Q: What does r2SCAN give for interstitial O atom in the vicinity of the a-HfO2/a-In2O3 interface (charge-dependent bonding (+2: 2 In + 1 O, -2: 4 In), 1.4 Å within a-In2O3 from interface 1) (remark: one site in one model; the glass itself may hold the carrier; includes a wider rearrangement of the stack; the defect moves or rebonds away from this site; not converged with the cell's size; its depth differs with its charge; the same calculation in HSE06 missed its lab check)?
A: The +2/0 CTL referenced to the VBM of amorphous In2O3 is 0.32 eV.